We ran r²SCAN on Zr₄Mn₇Ge₆ [Im-3m, No. 229] and found that its zirconium 4d density of states at the Fermi energy per eV per zirconium atom is 0.76, its manganese 3d density of states at the Fermi energy per eV per manganese atom is 0.69, its germanium 4s density of states at the Fermi energy per eV per germanium atom is 0.023 and its germanium 4p density of states at the Fermi energy per eV per germanium atom is 0.19.
When Sc2ZrTiO [P4/mmm] is calculated with r²SCAN, the scandium 3d density of states at the Fermi energy per eV per scandium atom is 0.46, the zirconium 4d density of states at the Fermi energy per eV per zirconium atom is 0.91, the titanium 3d density of states at the Fermi energy per eV per titanium atom is 1.52 and the oxygen 2p density of states at the Fermi energy per eV per oxygen atom is 0.018.
When Ti3Ni5 [P4/mmm] is calculated with r²SCAN, the titanium 3d density of states at the Fermi energy per eV per titanium atom is 0.58 and the nickel 3d density of states at the Fermi energy per eV per nickel atom is 0.34.
When Sr₂Ca₂CoFe₃O₁₂ [Pm, No. 6] is calculated with r2SCAN+U, the strontium 4d density of states at the Fermi energy per eV per strontium atom is 0.003, the calcium 3d density of states at the Fermi energy per eV per calcium atom is 0.005, the cobalt 3d density of states at the Fermi energy per eV per cobalt atom is 0.15, the iron 3d density of states at the Fermi energy per eV per iron atom is 0.13 and the oxygen 2p density of states at the Fermi energy per eV per oxygen atom is 0.16.
When Ag₂TeO₄ [Fddd, No. 70] is calculated with r²SCAN, the silver 4d density of states at the Fermi energy per eV per silver atom is 0.090, the tellurium 5s density of states at the Fermi energy per eV per tellurium atom is 0.001, the tellurium 5p density of states at the Fermi energy per eV per tellurium atom is 0.002 and the oxygen 2p density of states at the Fermi energy per eV per oxygen atom is 0.028.
We ran r²SCAN on Zr₅PdSb₃ [P6₃/mcm, No. 193] and found that its zirconium 4d density of states at the Fermi energy per eV per zirconium atom is 0.90, its palladium 4d density of states at the Fermi energy per eV per palladium atom is 0.15, its antimony 5s density of states at the Fermi energy per eV per antimony atom is 0.012 and its antimony 5p density of states at the Fermi energy per eV per antimony atom is 0.086.
When TiIr [Cmcm, No. 63] is calculated with r²SCAN, the titanium 3d density of states at the Fermi energy per eV per titanium atom is 0.94 and the iridium 5d density of states at the Fermi energy per eV per iridium atom is 0.28.
When Ag₃ZnAl₂ [Pmmn, No. 59] is calculated with r²SCAN, the silver 4d density of states at the Fermi energy per eV per silver atom is 0.045, the zinc 3d density of states at the Fermi energy per eV per zinc atom is 0.009 and the aluminum 3p density of states at the Fermi energy per eV per aluminum atom is 0.32.